Calculated properties

We ran rev-vdW-DF2 on Pd in place of one Al atom 4.2 Å below the Al/Ni-terminated NiAl(110) surface and found that its height of Pd above the clean surface's top atoms is -4.16 Å, its displacement of Pd from the lattice site is 0.01 Å, its distance from Pd to the nearest Ni is 2.61 Å, its distance from Pd to the nearest Al is 2.79 Å, its Bader charge of Pd is -0.79 e and its largest displacement of a host atom is 0.15 Å.
We ran a mean-field microkinetic model on r²SCAN+rVV10//rev-vdW-DF2 (worse than guessing on published processes) on thermal ALD of MoSi2 on Si-terminated tetragonal MoSi2(112) from MoF6, then Si2H6 (doses: 10 Pa for 2 s then 100 Pa for 10 s, with 5 s purges) (remark: this model missed its lab check; some by-products' volatility is assumed; saturation is unsure, as dense layers rebuild the surface; self-limited growth; the amount may depend on the film's assumed reach) and found that its net Mo growth per cycle (300 °C) is 2.1 atoms/nm², its net Si growth per cycle (300 °C) is 4.3 atoms/nm², its net Mo growth per cycle (400 °C) is 3.7 atoms/nm² and its net Si growth per cycle (400 °C) is 7.4 atoms/nm².
We ran HSE06 on r²SCAN+rVV10 geometries on zinc and hafnium co-doped GaN, hexagonal BN-like polymorph with planarity enforced, 25% and 25% of cation sites respectively (relaxed lattice parameters and positions (zero stress), one Ga$_{24}$Zn$_{12}$Hf$_{12}$N$_{48}$ SQS, no configurational averaging) (remark: not checked against measurements) and found that its energy relative to the wurtzite phase is 193.0 meV per formula unit.
When Nb segregant at the Ti-terminated Mo(110)/TiN(111) coincidence interface (1 solute per 0.98 nm², 14:13 surface unit cell match, twist angle 0.8°, TiN strain 0.2% and -2.7%) is calculated with RPBE (remark: the same calculation in r2SCAN missed its lab check; an idealized interface, with no sites tried inside the TiN), the Rice-Wang change in the work of separation per solute atom (negative if embrittling) (solute on the Mo fracture surface) is -0.23 eV.
We ran ωB97X-D3(BJ) on gaseous MoCpH⁻ (sextet, anion of: (cyclopentadienyl)hydridomolybdenum) and found that its Hirshfeld charge on the Mo atom is -0.16 e, its Hirshfeld charge on the cyclopentadienyl ligand is -0.56 e, its Hirshfeld charge on the lone H on the central Mo is -0.28 e, its Hirshfeld spin population on the Mo atom is 4.52, its Hirshfeld spin population on the cyclopentadienyl ligand is 0.43 and its Hirshfeld spin population on the lone H on the central Mo is 0.06.
We ran ωB97M-V//ωB97X-D3(BJ) on the gas-phase dissociation GeH2(iBu)⁺ → GeH2⁺ (as loosely held pieces) + iBu (remark: not checked against measurements) and found that its dissociation energy at 0 K is 3.90 eV.
We ran r²SCAN on Pca2₁ Hf$_{0.5}$Zr$_{0.5}$O$_2$ with 3.12% Pb on cation sites, compensated by vacancies on 1.56% of O sites (relaxed lattice parameters and positions (zero stress), one Zr$_{16}$Hf$_{15}$PbO$_{63}$ SQS, no configurational averaging) (remark: not checked against measurements) and found that its lattice constant a is 5.283 Å, its lattice constant b is 5.049 Å and its lattice constant c is 5.097 Å.
When the reaction Ru(chd)(CO)2* + H2 → RuH(CO)2(chd·H)* (and then RuC8H10O2 leaves to the gas) on methylated amorphous SiO2 (a model of SiOCH), with 2.8 Si-CH3 and 1.4 OH per nm², carrying the product of Ru(chd)(CO)3 → Ru(chd)(CO)2* + CO (A = 1.45 nm² per cell) is calculated with r²SCAN+rVV10 (remark: not checked against measurements; one patch of a glass that a learned potential made; the slab may have a lower form), the activation barrier (from the adsorbed state) is 0.39 eV, the transition-state energy (relative to the separated reactants) is 0.31 eV, the largest barrier from a minimum on the path itself is 0.67 eV, the reaction energy (from the separated reactants to the adsorbed products) is -0.60 eV, the reaction energy (from the separated reactants to the separated products) is 0.08 eV and the desorption energy of the gaseous product is 0.68 eV.
When an unsupported 8-cation-layer ZrO$_2$ (011) slab cleaved from the monoclinic P21/c phase (NH groups replacing surface oxygen one for one, 3 per 38 Å² on each face) is calculated with r²SCAN+rVV10 (remark: not checked against measurements), the mean bond length of NH bound to 3 cations (at the surface) is 2.30 Å, the mean Bader charge of NH bound to 3 cations (at the surface) is -1.25 e, the mean bond length of NH2 bound to 2 cations (at the surface) is 2.33 Å, the mean Bader charge of NH2 bound to 2 cations (at the surface) is -0.63 e, the mean bond length of O bound to 3 cations (at the surface) is 2.13 Å and the mean Bader charge of O bound to 3 cations (at the surface) is -1.34 e.
We ran r²SCAN+rVV10 on one Ne atom in amorphous SiBCN with 8 at.% H (Si$_{28}$B$_{24}$N$_{54}$C$_8$H$_{10}$ model) (site of lowest insertion energy in one supercell, nearest atom of the unperturbed glass 2.57 Å from its center, tightest contact Ne–H 2.58 Å, thermal motion neglected) (remark: the glass is a bond-switching model) and found that its harmonic wavenumber of the guest with the glass held still (highest mode) is 100 cm-1, its harmonic wavenumber of the guest with the glass held still (2nd highest mode) is 70 cm-1 and its harmonic wavenumber of the guest with the glass held still (3rd highest mode) is 40 cm-1.
We ran PBE0-D3(BJ)//ωB97X-D3(BJ) on gaseous AlMe2(NH2) (name: amidodimethylaluminium) (remark: not checked against measurements) and found that its adiabatic ionization energy is 8.77 eV.
We ran rev-vdW-DF2//r²SCAN+rVV10 on the reaction O-H* + MoOCl4 → O-MoOCl3* + HCl (first ligand exchange) on hydroxyl-terminated α-Al$_2$O$_3$(0001), 15.3 bridging OH per nm² (A = 1.37 nm² per surface cell) (remark: r2SCAN+rVV10 missed its lab check on barriers; a lower path may exist) and found that its activation barrier (from an intermediate) is 0.47 eV, its transition-state energy (relative to the separated reactants) is -0.36 eV, its reverse barrier (from an intermediate) is 0.70 eV and its overall barrier (largest rise from any state to a later one, desorption included) is 0.85 eV.
When the La$_{\mathrm{Zr}}$ defect in HZO (HfZrO$_4$) [#7] (polar orthorhombic phase, Hf and Zr in alternate (001) planes, charge +2, spin 3/2, about C1 symmetry, nucleus: Zr with 7 O at 2.01 to 2.26 Å, 2.2 Å from the atom with the most spin) is calculated with r²SCAN on HSE06 geometries (remark: a lower, rearranged state exists; the ground state is unsure; the defect's images may have set the spin's place), the quadrupole coupling eQVzz/h of ⁹¹Zr is 31.1 MHz and the net spin on the atom (in its Voronoi cell) is -0.024 electrons.
When Hf-doped BaTiO$_3$ perovskite (5 Hf replacing Ti per 8 f.u.) (one quasi-random cell, stress-free, space group Amm2, pseudocubic axes a ≤ b ≤ c) is calculated with r²SCAN+rVV10 (remark: not checked against measurements; includes local shifts around the defects), the mean polar displacement of Ti along a is 0.000 Å, the mean polar displacement of Ti along b is 0.107 Å and the mean polar displacement of Ti along c is 0.107 Å.
When an isolated pair of neutral Ni and Rh atoms (lowest electronic state found, classical scattering by the repulsive part of the potential, by centre-of-mass energy) is calculated with scalar-relativistic CCSD(T) (remark: not checked against measurements; less sure, as one determinant describes the pair poorly), the momentum-transfer cross section (at 100 eV) is 3.84 Å², the momentum-transfer cross section (at 300 eV) is 2.45 Å², the momentum-transfer cross section (at 1000 eV) is 1.39 Å² and the momentum-transfer cross section (at 3000 eV) is 0.761 Å².
When the reaction Ge (second layer) + Si (top layer) → Ge (top layer) + Si (second layer) (direct exchange between the top two layers; the two bonded atoms swap places directly, with no adatom or vacancy to help) on clean Si(001)-(2×1) under +3.0% biaxial strain (A = 2.51 nm² per surface cell) is calculated with transition-state theory on RPBE//r²SCAN+rVV10 (remark: not checked against measurements; a bare dimer is flat rather than buckled in some state; a higher saddle may lie on the way; a structure isn't fully relaxed; on this stretched face a flat dimer may be lower; other bonds change too), the log10 of the rate constant of crossing the barrier in s⁻¹ (400 °C) is 2.2, the log10 of the rate constant of crossing the barrier in s⁻¹ (600 °C) is 4.8, the log10 of the rate constant of crossing the barrier in s⁻¹ (800 °C) is 6.4 and the log10 of the rate constant of crossing the barrier in s⁻¹ (1000 °C) is 7.5.
We ran GGA-PBEsol on the 180° domain wall on the (31$\bar{4}$0) plane in wurtzite ZnO (IDB*, kink density 1 per 3.5 cells, wall displacement via kink migration, ε$_{xx}$ = ε$_{yy}$ = +1% with z along the polar axis) (remark: not checked against measurements) and found that its wall energy is 166.5 mJ/m², its barrier for the whole wall to move one step is 55.1 mJ/m² and its change in polarization across the wall is 162.2 μC/cm².
When the gas-phase dissociative electron attachment e⁻ + SiF3(dmae) → SiF3 + dmae⁻ (dmae: 2-dimethylaminoethoxo) is calculated with ωB97M-V//ωB97X-D3(BJ) (remark: not checked against measurements), the thermochemical threshold energy at 0 K is 3.91 eV.
We ran r²SCAN+rVV10 on the reaction [C6H13S]* + HfCp(NMe2)3 → NMe2* + [C6H13S]Hf(C5H5)(NMe2)2 (HfCp(NMe2)3 = (cyclopentadienyl)tris(dimethylamido)hafnium) at a full inhibitor layer of hexanethiol (bound by HexSH → C6H13S* + ½ H2; 6.1 per nm²), less one molecule per cell, on pristine W(110) (A = 1.48 nm² per cell) (remark: not checked against measurements; from a constrained structure, not a true saddle; the reference layer relaxed to a lower form) and found that its transition-state energy (relative to the separated reactants) is 6.35 eV and its activation barrier (from the adsorbed state) is 7.12 eV.
When the Hf(NH$_2$)Br*-to-Hf(HBr)(NH)* step over the Hf/N-terminated HfN(100) facet is calculated with RPBE//rev-vdW-DF2 (remark: the program warned about an electronic state; probably too high; only an estimate, as no saddle converged), the activation barrier from the adsorbed reactant is 2.76 eV.
We ran rev-vdW-DF2 on chlorine atom replacing selenium in a free-standing 1T-HfSe$_2$ monolayer (remark: depends on the cell's size; not checked against measurements) and found that its formation energy when neutral (from Cl2 gas and solid Se) is -0.75 eV.
We ran r²SCAN+rVV10 on AlN (wurtzite), Sr content 4.17% and Si content 4.17% of cation sites (relaxed lattice parameters and positions (zero stress), one Al$_{44}$Sr$_2$Si$_2$N$_{48}$ SQS, no configurational averaging) and found that its volume per cation site is 21.28 Å³, its c/a ratio is 1.604 and its mean internal parameter u is 0.3818.
When Mo1 Pt2 Si3 [#26] (r2SCAN-optimized geometry with lattice parameters a < c < b) is calculated with HSE, the product ρλ of resistivity and mean free path (constant mean free path, along a) is 20.7 ×10⁻¹⁶ Ω m², the product ρλ of resistivity and mean free path (constant mean free path, along b) is 52.6 ×10⁻¹⁶ Ω m², the product ρλ of resistivity and mean free path (constant mean free path, along c) is 18.9 ×10⁻¹⁶ Ω m² and the product ρλ of resistivity and mean free path (constant mean free path, from the conductivity's mean over directions) is 24.9 ×10⁻¹⁶ Ω m².
When one Ne atom in hydrogenated amorphous silicon carbonitride (SiCN:H) with 39% H (modelled as Si36N22C28H54) (at one cell's bottleneck, centred 2 Å from the nearest atom of the undisturbed glass, closest contact Ne to H 2.13 Å) is calculated with r²SCAN+rVV10 (remark: the glass is a bond-switching model), the length of the hop over the barrier is 5.4 Å, the largest net move of an atom of the glass in the hop over the barrier is 0.2 Å, the barrier of that single hop from its shallower side (at coarser settings) is 0.18 eV and the barrier of that single hop from its deeper side (at coarser settings) is 0.19 eV.
When gaseous IrOBr4⁺ (singlet, rearranged, cation of: tetrabromooxoiridium) is calculated with PBE0-D3(BJ)//ωB97X-D3(BJ), the electronic energy of the triplet relative to the singlet is 0.30 eV.
We ran transition-state theory on r²SCAN+rVV10 on the reaction Hf(OtBu)4 → C16H35HfO4* + H* (by C-H scission; Hf(OtBu)4 = tetrakis(tert-butoxo)hafnium) at a full inhibitor layer of ethanol (bound by EtOH → C2H5O* + ½ H2; 5.7 per nm²), less one molecule per cell, on bare Ru(0001) (1.57 nm² cell, gas at 10 Pa) (remark: not checked against measurements; an unconfirmed saddle; the inhibitors move aside, over an unknown barrier; with estimated vibrations) and found that its Arrhenius activation energy of the reaction from the adsorbed state (250 °C) is 0.76 eV, its log10 of the prefactor of the reaction from the adsorbed state in s⁻¹ (250 °C) is 11.4, its log10 of the rate constant of the reaction from the adsorbed state in s⁻¹ (250 °C) is 4.0, its log10 of the reverse rate constant in s⁻¹ (250 °C) is 6.9 and its log10 of the reaction probability per collision (250 °C) is -9.2.
We ran PBEsol ΔSCF on r²SCAN+rVV10 geometries on an F atom (bonded to Ir of the surface; F-surface Ir 1.94 Å) of reacted NF3 (split into NO (with O from the slab, with no bond to the surface) and 3 × F (on Ir)) on Ir(111) with one fcc-bound O atom per four top-layer Ir atoms (2×2 periodicity) (adsorption density 0.98 nm⁻²) (remark: not checked against measurements; other products may be lower) and found that its core-level F 1s binding-energy shift (relative to F bonded to N in gaseous NF3, after adding the adsorbate-free surface's work function) is -7.01 eV.
When Nb on Ge's site in α-GeTe [R3m] (with the pure elements as reservoirs) is calculated with r²SCAN+rVV10 with HSE06 band edges (remark: not checked against measurements), the formation energy with Fermi level in mid gap is 0.28 eV and the most stable charge with Fermi level in mid gap is 0.00 e.
When an O atom (bonded to 3 In; 3.86 Å from the defect) at interstitial H (charge -1; as a hydroxyl; nearest metals In at 2.6 Å, Ga at 2.6 Å, Ga at 2.8 Å, In at 2.8 Å and In at 3.1 Å) in amorphous In-Ga-Zn-O (In:Ga:Zn = 10:1:1) is calculated with LAK on r²SCAN geometries (remark: such values missed their lab check; a learned potential made the glass; it may ionize in a larger cell; metals trap two of the electrons, and in HSE06 such forms are almost never as stable as charge +1; includes a lasting rearrangement of the glass), the quadrupole coupling C_Q of ¹⁷O is 4.09 MHz.
When gaseous CHFI2 (name: fluorodiiodomethane) is calculated with binary-encounter-Bethe (BEB) theory on Hartree-Fock orbitals with an ωB97M-V threshold (remark: not checked against measurements), the total electron-impact ionization cross section at 10 eV is 0.112 Å², the total electron-impact ionization cross section at 12 eV is 1.19 Å², the total electron-impact ionization cross section at 15 eV is 3.34 Å², the total electron-impact ionization cross section at 20 eV is 6.30 Å², the total electron-impact ionization cross section at 30 eV is 9.93 Å² and the total electron-impact ionization cross section at 50 eV is 12.4 Å².
We ran r²SCAN on a Si dangling bond (backed by three Si) with N in place of the Si near the interface of nitrided SiO2 on Si(001) (d$_{int}$ = 1.4 Å (in Si, from interface #1)) (remark: one site in one model; shallow levels aren't counted) and found that its stable charge across the gap of Si is 0.00 e.
When the reaction [C6H8]H* + RuO4 → [C6H8]ORuO2(OH)* at a full inhibitor layer of 1-hexyne (bound by BuCCH → C6H9* + ½ H2; 6.1 per nm²) on bare Cu(111) (1.48 nm² cell, gas at 10 Pa) is calculated with transition-state theory on optB88-vdW//r²SCAN+rVV10 (remark: not checked against measurements; an unconfirmed saddle; each molecule is taken to wait as the bound ion; the adsorbed precursor is ionized, so this holds only at about one per cell; with estimated vibrations), the log10 of the net rate per site in s⁻¹, ignoring competing reactions (150 °C) is -2.9, the log10 of the net rate per site in s⁻¹, ignoring competing reactions (250 °C) is -2.1 and the log10 of the net rate per site in s⁻¹, ignoring competing reactions (350 °C) is -3.2.